Within r²SCAN, YbNiIn4 (space group Cmcm) is found to have a mean Bader basin volume (Yb) of 18.1 Å³, a mean Bader basin volume (Ni) of 16.6 Å³ and a mean Bader basin volume (In) of 24.2 Å³.

Pa₂Se₅ (space group C2/c) was studied in r2SCAN+rVV10, where its mean Bader basin volume (Pa) equals 19.4 Å³ and its mean Bader basin volume (Se) equals 27.1 Å³.

Ti₅NbGa₄ (space group P4/mmm) was studied in r²SCAN, where its mean Bader basin volume (Ti) equals 12.1 Å³, its mean Bader basin volume (Nb) equals 21.2 Å³ and its mean Bader basin volume (Ga) equals 19.8 Å³.

Within r²SCAN, SrMgPt₂Ge₂ (space group P-3m1) is found to have a mean Bader basin volume (Sr) of 19.2 Å³, a mean Bader basin volume (Mg) of 5.5 Å³, a mean Bader basin volume (Pt) of 27.9 Å³ and a mean Bader basin volume (Ge) of 19.9 Å³.

Mn₄B₂S₆O₂₅ (space group P-3) was studied in r2SCAN+U, where its mean Bader basin volume (Mn) equals 10.3 Å³, its mean Bader basin volume (B) equals 1.1 Å³, its mean Bader basin volume (S) equals 3.4 Å³ and its mean Bader basin volume (O) equals 15.2 Å³.

Within r²SCAN, Y₂ScAlC (space group P4/mmm) is found to have a mean Bader basin volume (Y) of 16.8 Å³, a mean Bader basin volume (Sc) of 13.1 Å³, a mean Bader basin volume (Al) of 42.3 Å³ and a mean Bader basin volume (C) of 19.1 Å³.

Ti₆MnBi₂ (space group P-62m) was studied in r²SCAN, where its mean Bader basin volume (Ti) equals 13.5 Å³, its mean Bader basin volume (Mn) equals 23.2 Å³ and its mean Bader basin volume (Bi) equals 31.8 Å³.

Ca₄ScZn₅ (space group P4/mmm) was studied in r²SCAN, where its mean Bader basin volume (Ca) equals 15.3 Å³, its mean Bader basin volume (Sc) equals 13.2 Å³ and its mean Bader basin volume (Zn) equals 31.2 Å³.

LaIn₂Ge (space group P4mm) was studied in r²SCAN, where its mean Bader basin volume (La) equals 24.1 Å³, its mean Bader basin volume (In) equals 26.4 Å³ and its mean Bader basin volume (Ge) equals 28.1 Å³.

Sr₂IrSn₆ (space group Amm2) was studied in r²SCAN, where its mean Bader basin volume (Sr) equals 20.4 Å³, its mean Bader basin volume (Ir) equals 27.7 Å³ and its mean Bader basin volume (Sn) equals 31.9 Å³.

SnV4S8 (space group F-43m) was studied in r²SCAN, where its mean Bader basin volume (Sn) equals 18.5 Å³, its mean Bader basin volume (V) equals 9.6 Å³ and its mean Bader basin volume (S) equals 24.0 Å³.

La₅Rh₂Ag (space group I4/mcm) was studied in r²SCAN, where its mean Bader basin volume (La) equals 26.9 Å³, its mean Bader basin volume (Rh) equals 28.5 Å³ and its mean Bader basin volume (Ag) equals 36.8 Å³.

Ba(BF₄)₃ (space group P6₃/m) was studied in r²SCAN, where its mean Bader basin volume (Ba) equals 23.8 Å³, its mean Bader basin volume (B) equals 1.0 Å³ and its mean Bader basin volume (F) equals 15.8 Å³.

Within r2SCAN+rVV10, K₃Al₂P₃ (space group P2₁/m) is found to have a mean Bader basin volume (K) of 22.3 Å³, a mean Bader basin volume (Al) of 6.3 Å³ and a mean Bader basin volume (P) of 40.6 Å³.

Sr2Pt4BiAs3 (space group P-4m2) was studied in r²SCAN, where its mean Bader basin volume (Sr) equals 18.3 Å³, its mean Bader basin volume (Pt) equals 23.9 Å³, its mean Bader basin volume (Bi) equals 23.2 Å³ and its mean Bader basin volume (As) equals 19.4 Å³.

Within r²SCAN, Ba₂FeScAsO₃ (space group P4/nmm) is found to have a mean Bader basin volume (Ba) of 24.1 Å³, a mean Bader basin volume (Fe) of 13.9 Å³, a mean Bader basin volume (Sc) of 9.1 Å³, a mean Bader basin volume (As) of 28.4 Å³ and a mean Bader basin volume (O) of 15.1 Å³.